crystal  system  method  remark  quadrupole coupling C_Q of ¹⁷O [MHz]
amorphous InGaZnO4 (cooled at 3 K/ps)  O atom (bonded to 2 In, 1 Ga and 1 Zn; 3.76 Å from the defect) at an O vacancy holding one H (charge +1; as H on metal; the missing O was bonded to 1 In, 1 Ga and 2 Zn; nearest metals Ga at 1.9 Å, Zn at 2.1 Å, Zn at 2.5 Å, In at 2.6 Å and Ga at 3.5 Å)  LAK on r2SCAN geometries  such values missed their lab check; a learned potential made the glass  -2.99